TlBiHgTe3 [Cmcm] / r²SCAN+rVV10 / E_form: -0.26 eV per atom